Simulation summary

layered hexagonal AlN co-doped with 25 cat% Mg and 8.33 cat% W, held flat, fully relaxed, single Al32Mg12W4N48 SQS by r2SCAN+rVV10 (remark: not checked against measurements) -> lattice parameter a 3.394 angstrom, lattice constant c 4.204 angstrom
(Na, Nb) co-substituted perovskite BaTiO3 (2 Na on Ba sites and 2 Nb on Ti sites per 8 formula units), solid solution modeled by a single SQS, zero applied stress, Cm space group, a ≤ b ≤ c in pseudocubic notation by r2SCAN+rVV10 (remark: not checked against measurements) -> lattice parameter a 3.972 angstrom, unit-cell dimension b 3.972 angstrom, lattice parameter c 4.041 angstrom, V_f.u. 63.76 Å^3, average M–X–M angle between connected octahedra 172.7 degrees, largest deviation of α, β or γ from 90° 0.2 degrees
layered hexagonal (held flat) ZnO with Si on 4.17% of the cation sites and compensating vacancies on 4.17% of the cation sites, stress-free, one quasi-random Zn44Si2O48 cell by DFT (LDA) (remark: not checked against measurements) -> lattice parameter a 3.356 angstrom, lattice constant c 4.402 angstrom
Sr,Mo-codoped polar orthorhombic HfO2 (Pca2₁) with 3.12% Sr and 3.12% Mo on the cation sites, fully relaxed, single Hf30SrMoO64 SQS by DFT-r2SCAN (remark: not checked against measurements) -> lattice parameter a 5.266 angstrom, cell length b 5.045 angstrom, lattice constant c 5.077 angstrom
Pca2₁ HfO2 with 3.12% Al on cation sites and 1.56% H on anion sites, fully relaxed, single Hf31AlO63H SQS by DFT (LDA) (remark: not checked against measurements) -> lattice parameter a 5.179 angstrom, cell length b 4.964 angstrom, lattice constant c 4.980 angstrom
zinc-blende AlN co-doped with 4.17% Si on the cation sublattice and 4.17% C on the anion sublattice, fully relaxed, single Al46Si2C2N46 SQS by r2SCAN+rVV10 (remark: not checked against measurements) -> lattice parameter a 4.366 angstrom
polar orthorhombic (Pca21) Hf0.25Zr0.75O2 with Ba on 3.12% of the cation sites and compensating vacancies on 1.56% of the O sites, stress-free, one quasi-random Zr24Hf7BaO63 cell by DFT-HSE06 (remark: not checked against measurements) -> lattice parameter a 5.284 angstrom, cell length b 5.056 angstrom, lattice constant c 5.106 angstrom
zincblende Zn0.67Mg0.33O with 4.17% Hf and 4.17% charge-compensating vacancies on the cation sublattice, fully relaxed, single Zn28Mg16Hf2O48 SQS by DFT-PBEsol (remark: not checked against measurements) -> lattice parameter a 4.552 angstrom
perovskite (BaZrO3)_8 containing 4 substitutional Hf at Zr positions, one quasirandom cell at its zero-stress lattice parameters, P42/mmc space group, pseudocubic axes ordered a ≤ b ≤ c by r2SCAN+rVV10 (remark: not checked against measurements) -> lattice parameter a 4.180 angstrom, unit-cell dimension b 4.180 angstrom, lattice parameter c 4.180 angstrom, V_f.u. 73.02 Å^3, average M–X–M angle between connected octahedra 180.0 degrees
rock salt Al0.67Sc0.33N with Zn on 8.33% of the cation sites and Si on 8.33% of the cation sites, stress-free, one quasi-random Al24Sc16Si4Zn4N48 cell by DFT (LDA) (remark: not checked against measurements) -> lattice parameter a 4.184 angstrom
AlN (wurtzite), Be content 4.17% and Ti content 4.17% of cation sites, fully relaxed, single Al44Be2Ti2N48 SQS by r2SCAN+rVV10 (remark: not checked against measurements) -> lattice parameter a 3.104 angstrom, lattice constant c 4.955 angstrom
polar orthorhombic (Pca21) ZrO2 with Sc on 12.5% of the cation sites and compensating vacancies on 3.12% of the O sites, (001) film at 0% biaxial strain, one quasi-random Zr28Sc4O62 cell by DFT-r2SCAN (remark: not checked against measurements) -> lattice parameter a 5.251 angstrom, cell length b 5.074 angstrom, lattice constant c 5.114 angstrom